Calculated properties

Q: What does DFT (LDA) give for TiAl₂ (space group P-3m1, no. 164)?
A: The density of states within about 0.2 eV of the Fermi level is 0.885 states/eV per atom.

Task: estimate the DFT-PBEsol result for hcp Cu.
Answer: density of states within about 0.2 eV of the Fermi level 0.338 states/eV per atom

Q: What does DFT (LDA) give for RbTiSSe (space group Pmm2, no. 25)?
A: The density of states within about 0.2 eV of the Fermi level is 0.754 states/eV per atom, the mean Fermi velocity is 1.345 10⁵ m/s, the spin polarisation near the Fermi level is 64.41 % and the largest spin moment on one atom is 0.658 μB.

Q: What does DFT-PBE give for Pb3Si5 (space group Pmm2)?
A: The density of states within about 0.2 eV of the Fermi level is 0.232 states/eV per atom.

Task: estimate the DFT-r2SCAN result for omega-Nb (space group P6/mmm).
Answer: density of states within about 0.2 eV of the Fermi level 0.881 states/eV per atom and mean Fermi velocity 4.996 10⁵ m/s

Q: What does DFT-PBE give for Zr₂TiPtSi₄ (space group Pm, no. 6) (-1% biaxial strain in the (100) plane)?
A: The density of states within about 0.2 eV of the Fermi level is 0.463 states/eV per atom, the energy relative to the unstrained cell is 2.224 meV/atom and the mean in-plane stress, positive in tension is -2.101 GPa.

Q: What does DFT-PBEsol give for Nb₂CN (space group R-3m, no. 166) (+1.5% biaxial strain in the (10-10) plane)?
A: The density of states within about 0.2 eV of the Fermi level is 0.318 states/eV per atom, the mean Fermi velocity is 7.120 10⁵ m/s, the energy relative to the unstrained cell is 8.591 meV/atom and the mean in-plane stress, positive in tension is 8.552 GPa.

Task: estimate the LAK result for NbWS₄ (space group P-6m2, no. 187) (-0.5% biaxial strain in the (0001) plane).
Answer: density of states within about 0.2 eV of the Fermi level 0.413 states/eV per atom

Q: What does revTPSS give for Mo₂Ru₃ (space group R-3m, no. 166)?
A: The density of states within about 0.2 eV of the Fermi level is 1.237 states/eV per atom.

Q: What does DFT (LDA) give for HgSiN2 (space group P3m1) (at 10 GPa) (remark: doubtful)?
A: The density of states within about 0.2 eV of the Fermi level is 0.074 states/eV per atom.

Task: estimate the DFT-PBEsol result for TiWSi₄ (space group F222, no. 22) (-1.6% biaxial strain in the (001) plane).
Answer: density of states within about 0.2 eV of the Fermi level 0.330 states/eV per atom, energy relative to the unstrained cell 8.071 meV/atom and mean in-plane stress, positive in tension -5.906 GPa

Task: estimate the PW91 result for ScMn₂Sb₂ (space group P-3m1, no. 164) (+1.2% biaxial strain in the (0001) plane).
Answer: density of states within about 0.2 eV of the Fermi level 0.814 states/eV per atom and largest spin moment on one atom 3.270 μB

Q: What does DFT-PBEsol give for TiTa₂NbC₄ (space group R3m, no. 160) (+2% biaxial strain in the (0001) plane)?
A: The density of states within about 0.2 eV of the Fermi level is 0.327 states/eV per atom, the energy relative to the unstrained cell is 16.35 meV/atom and the mean in-plane stress, positive in tension is 11.91 GPa.

Q: What does rev-vdW-DF2 give for PtMoSe4 (space group P-3m1) (remark: doubtful: the average over energy may be far from the value at the Fermi level itself, and can even change the other way)?
A: The density of states within about 0.2 eV of the Fermi level is 0.263 states/eV per atom.

Task: estimate the DFT-PBEsol result for TaNbMoP₃ (space group R3, no. 146) (-1.6% biaxial strain in the (10-10) plane).
Answer: density of states within about 0.2 eV of the Fermi level 0.399 states/eV per atom, energy relative to the unstrained cell 10.06 meV/atom and mean in-plane stress, positive in tension -6.626 GPa

Task: estimate the LAK result for Zr2SeS (space group Imm2) (on the lattice of Ti2SeS).
Answer: density of states within about 0.2 eV of the Fermi level 0.073 states/eV per atom

Task: estimate the DFT-PBE result for Ru₃Pt (space group Pm-3m, no. 221).
Answer: density of states within about 0.2 eV of the Fermi level 0.974 states/eV per atom and mean Fermi velocity 6.223 10⁵ m/s

Task: estimate the DFT-r2SCAN result for TiPtPd2Si4 (space group Pm) (on the lattice of TiPtNi2Si4).
Answer: density of states within about 0.2 eV of the Fermi level 0.359 states/eV per atom

Task: estimate the DFT-r2SCAN result for BaB3C5 (space group Amm2).
Answer: density of states within about 0.2 eV of the Fermi level 0.067 states/eV per atom

Task: estimate the DFT-r2SCAN result for Nb₂Mo₃ (space group C2/m, no. 12) (+2% uniaxial strain along [100], other dimensions held).
Answer: density of states within about 0.2 eV of the Fermi level 0.539 states/eV per atom, energy relative to the unstrained cell 6.228 meV/atom and uniaxial stress, positive in tension 5.961 GPa

Task: estimate the TPSS result for Ti2HfCN2 (space group P3m1) (-1% biaxial strain in the (0001) plane).
Answer: density of states within about 0.2 eV of the Fermi level 0.363 states/eV per atom

Task: estimate the WC result for Y₄Pd₄GaBi (space group P4/m, no. 83) (remark: doubtful).
Answer: density of states within about 0.2 eV of the Fermi level 0.578 states/eV per atom

Q: What does DFT-PBEsol give for VCoB2 (space group I-4m2) (on the lattice of MnCoB2)?
A: The density of states within about 0.2 eV of the Fermi level is 0.457 states/eV per atom.

Task: estimate the PBE+rVV10L result for MnTe (space group P6₃/mmc, no. 194) (+1% biaxial strain in the (11-20) plane) (remark: doubtful).
Answer: density of states within about 0.2 eV of the Fermi level 0.327 states/eV per atom